When PbB$_{2}$ZrO$_{6}$ (R$\bar{3}$) is calculated with DFT (LDA), the conduction-band effective mass is 0.76 mₑ.
When ScCl$_{3}$ (C2/m) (pressure: 2 GPa) is calculated with HSE06+BSE, the exciton binding energy (lowest direct state) is 0.944 eV, the energy of the first bright exciton is 3.666 eV and the refractive index at 589 nm including excitonic effects is 2.127.
When E-phase TiNiSi (strained +3.6% in shear between [010] and [001]) is calculated with TASK, the electronic density of states near the Fermi level (within about 0.4 eV) is 0.426 states/eV per atom.
When NiCu$_{3}$Al$_{3}$ (R3m) is calculated with vdW-DF2, the calculated band-gap energy is 0.00 eV.
When HfMoSnS6 (Cm) is calculated with r2SCAN+D3(BJ), the electronic density of states near the Fermi level (within about 0.2 eV) is 0.358 states/eV per atom.
When Ni$_{5}$In$_{2}$ (Cccm) is calculated with DFT (r2SCAN), the D$_{calc}$ is 9.353 g/cm^3, the average nearest-neighbour interatomic distance is 2.472 angstrom, the unit-cell parameter a is 6.287 angstrom, the cell length b is 11.18 angstrom, the c is 5.288 angstrom and the mean first-shell distance ⟨R⟩ for the Ni site is 2.579 angstrom.
We ran DFT (r2SCAN) on ZnSe (R3m) and found that its m$_{h}$* (harmonic average over directions) is 0.298 mₑ. Experimentally, ZnSe (F-43m) has a hole mass of 0.6 m_e (density-of-states).
We ran rev-vdW-DF2 on HfTiS$_{2}$Se$_{2}$ (P$\bar{3}$m1) (-1% equibiaxial strain in (0001)) and found that its electronic density of states near the Fermi level (within about 0.2 eV) is 0.249 states/eV per atom, its strain energy E$_{s}$ is 2.001 meV atom⁻¹ and its average in-plane stress (tensile positive) is -1.354 GPa.
We ran DFT (r2SCAN) on WCrNi$_{6}$ (Pmm2) and found that its average volume per atom is 11.3 Å^3/atom.
When LaFe$_{2}$Ga (P6$_{3}$/mmc) (AFM, alternating (11$\bar{2}$0) planes) is calculated with DFT (r2SCAN), the calculated band-gap energy is 0.00 eV.
When TaRhCoHg (I$\bar{4}$m2) is calculated with hybrid DFT (HSE06), the calculated band-gap energy is 0.00 eV.
When LiCN (Pnma) (strained +1.2% in shear between [001] and [010]) is calculated with DFT (r2SCAN) (remark: doubtful), the m$_{h}$* (harmonic average over directions) is 6.732 mₑ.
We ran DFT (r2SCAN) on Sr$_{2}$La$_{2}$CoW$_{2}$O$_{12}$ (R$\bar{3}$m) and found that its magnetization M is 0.16 μ_B/atom.
We ran hybrid DFT (HSE06) on pyrite-type PtN$_{2}$ ((001)-plane biaxial strain: +1.6%, cell clamped out of plane) and found that its conduction-band effective mass is 0.54 mₑ.
When Hg2BiSbO6 (R-3) is calculated with hybrid DFT (HSE06), the calculated E$_{g}$^dir is 3.050 eV and the median optical excitation energy is 7.117 eV.
When HfSnS2Te2 (P-3m1) (-2% biaxial strain in the (0001) plane) is calculated with HSE06+D3(BJ), the electronic density of states near the Fermi level (within about 0.2 eV) is 0.148 states/eV per atom.